DFT results

The P_N defect in FeNTi3 in Cmcm, orthorhombic (substitution level 1/6) was studied in SOGGA (remark: doubtful: it includes the strain energy of another functional's geometry), where its substitution energy equals 3.09 eV. Ga substituting for B (site 3 of 4) in FeCo2NiB4 in Pm (1 in 16) was studied in AM05 (remark: doubtful: it includes the strain energy of another functional's geometry), where its substitution energy equals 2.84 eV. Within rSCAN, the Sr_Cd defect in chalcopyrite As2CdSi (substitution level 1/8) (remark: doubtful: it includes the strain energy of another functional's geometry) is found to have a substitution energy of -0.68 eV. Within GGA-PBEsol, the H_C defect (next to 5 Ti and 1 Zr) in CNTiZr in P4mm, tetragonal (substitution level 1/8) is found to have a substitution energy of 0.39 eV.